- SiGeP2O [P21], +0.5% biaxial strain in the (010) plane: LAK effective mass of electrons 0.45 m_0
- ScBa2NbO6 [Amm2]: RPBE (remark: doubtful) effective mass of electrons 1.62 m_0
- TaSbO5 [I4mm, tetragonal]: optB88-vdW effective mass of electrons 0.85 m_0
- InGaAlN3 [Cmc21], +1.5% biaxial strain in the (010) plane: DFT-PBEsol effective mass of electrons 0.16 m_0
- NaSbSeTe, two-dimensional (2D) nanosheet, -2.4% uniaxial strain along the shortest lattice vector: RPBE effective mass of electrons 0.19 m_0
- Al3GaN4 [P3m1, trigonal], ε_biax = +3% in the (0001) plane: mBJ effective mass of electrons 0.31 m_0
- WSnO5 [Pm, monoclinic], shear strain of +3.6% between the [100] and [010] directions: DFT (LDA) (remark: doubtful: the cells may differ in a second way, such as a distortion that only some of them made, so their differences needn't come from the stated change) effective mass of electrons 0.51 m_0
- ScGa2Al3N6 [C2/m]: DFT-PBEsol (remark: doubtful) effective mass of electrons 0.63 m_0
- Li4SiO4 (lithium orthosilicate) [Cmcm, orthorhombic], same cell size and shape as Li4GeO4: DFT-PBEsol effective mass of electrons 0.59 m_0
- InScY2N4 [P2/m, monoclinic]: DFT (r2SCAN) effective mass of electrons 0.32 m_0
- ZrGeO4 (zirconium germanate) [I-4m2, tetragonal], external pressure of 2 GPa: DFT (r2SCAN) effective mass of electrons 0.61 m_0
- ZnCd2MgTe4 [Pm, monoclinic], external pressure of 1.5 GPa: GLLB-SC effective mass of electrons 0.12 m_0
- TiO2 (titanium dioxide) [P3121, trigonal], +1% [0001] uniaxial strain: WC effective mass of electrons 1.15 m_0 [measured: unstrained TiO2 (anatase, I41/amd): electron mass 1 m_e (single crystal)]
- ZnIn2Te4 (zinc indium telluride) [I-4, tetragonal], external pressure of 3 GPa: DFT (r2SCAN) effective mass of electrons 0.36 m_0
- SnSiO4 [C2]: DFT-PBE effective mass of electrons 0.64 m_0
- β-silicon nitride, -1% [1-100] uniaxial strain: GFN1-xTB (tight binding) effective mass of electrons 1.26 m_0 [measured: Si3N4 (amorphous): electron mass 0.5 m_e (film, approximate value)]
- cubic cesium lead bromide [Pm-3m, cubic], -1.5% [110] uniaxial strain: DFT (r2SCAN) (remark: doubtful: the result may have an error that comes from the set-up or the analysis) effective mass of electrons 0.22 m_0
- NbTaLi2O6 [R-3, rhombohedral], ε_biax = +1.6% in the (0001) plane: DFT-PBEsol effective mass of electrons 0.60 m_0
- Pb2ZrTiO6 (PZT 50/50) [Amm2, orthorhombic]: DFT-PBEsol (remark: doubtful) effective mass of electrons 0.46 m_0
- TlScS2 [P63/mmc, hexagonal], shear strain of +5.4% between the [0001] and [1-100] directions: LAK effective mass of electrons 1.43 m_0
- GeSiO4 [P-421m, tetragonal]: DFT-PBEsol effective mass of electrons 0.34 m_0
- MoW2O9 [Cmmm, orthorhombic], (001)-plane biaxial strain: +2%, cell clamped out of plane: DFT-PBE (remark: doubtful: the gap is so narrow that the bands may be inverted) effective mass of electrons 0.24 m_0
- TiAl2SrO6 [P4/mmm, tetragonal], same cell size and shape as SrAl2HfO6: revTPSS effective mass of electrons 0.88 m_0
- CaZnAsI [R3m]: DFT-PBE effective mass of electrons 0.11 m_0
- W3MoSe8 [Pmm2], +3.6% uniaxial strain along [010], other dimensions held: PBE+D3(BJ) (remark: doubtful) effective mass of electrons 0.75 m_0
- Sc2InAlN4 [P2/m], +2.25% uniaxial strain along [001]: DFT-PBE effective mass of electrons 0.52 m_0
- Nb2Ba4O9 [P-3m1, trigonal]: DFT (r2SCAN) (remark: doubtful) effective mass of electrons 0.77 m_0
- Al2Ga6TeSe7 [P3m1, trigonal], external pressure of 2 GPa: PBE+D3(BJ) effective mass of electrons 0.33 m_0
- SnBaCs2Br5Cl [Amm2, orthorhombic]: DFT-PBE (remark: doubtful) effective mass of electrons 0.31 m_0
- MgTe (magnesium telluride) [P63mc, hexagonal], external pressure of 1.5 GPa: DFT-PBE effective mass of electrons 0.18 m_0
- AlIn2N3 [P3m1, trigonal], (0001)-plane biaxial strain: +2%, cell clamped out of plane: PBEsol+D3 effective mass of electrons 0.07 m_0
- MoCaPb2O6 [Fm-3m, cubic]: DFT-PBEsol effective mass of electrons 0.68 m_0